Simulation summary

Crystal; Symmetry; Method; Volume per atom [Å³/atom]
CrTaSi; P-62m; DFT (r2SCAN); 13.7
Zr2FeSrN4; Cmcm; DFT (r2SCAN); 13.1
MoUCa2O6; R3; r2SCAN+U; 13.8
InPtLa; Pnma; DFT (r2SCAN); 23.9
BaLi2SbH; Cmcm; DFT (r2SCAN); 21.6
Al3MgLa12; P4/mmm; DFT (r2SCAN); 31.7
PdBa2SbO6; Fm-3m; DFT (r2SCAN); 13.8
BiAuPd6; P4/mmm; DFT (r2SCAN); 16.3
NiCuSeS; R3m; DFT (r2SCAN); 18.2
Pb2FeO5; Cmcm; r2SCAN+U; 14.9
Al4Pd3ScLa2; P-4m2; DFT (r2SCAN); 21.0
AgPdRh2Mg4; R-3m; DFT (r2SCAN); 15.5